* Na2O4Rb2Th (space group C2/m): r2SCAN static relative permittivity 9.6
* Al2LuO6Y (space group R-3): PBEsol static relative permittivity 14.8
* LiGaC (space group F-43m): PBEsol static relative permittivity 14.8
* KNaNb2O6 (space group R3m): r2SCAN (remark: doubtful: two programs disagree under PBEsol) static relative permittivity 51.8; vs observed: K0.5Na0.5NbO3 (alloy, Amm2): static permittivity 522 (at 10 kHz)
* As3PO4F4 (space group P1): r2SCAN+D3(BJ) static relative permittivity 4.9
* Ba4Bi4InTl3 (space group Cm): r2SCAN (remark: doubtful) static relative permittivity 18.2
* Ba2N4TiZr (space group P4mm): LDA (remark: doubtful) static relative permittivity 33.2
* CaC2-III (space group C2/m): r2SCAN static relative permittivity 8.7
* Ba2HgO2Br2 (space group C2/m), -1.2% uniaxial strain along [001]: r2SCAN+D4 static relative permittivity 9.3
* Sr2TaNO3 (space group Cmcm), -1.2% biaxial strain in the (010) plane: r2SCAN static relative permittivity 69.7
* Cu2S4SiZn (space group Pmn21), pressure: 5 GPa: r2SCAN static relative permittivity 8.5
* Hf3ZrO8 (space group Pm): PBEsol static relative permittivity 26.1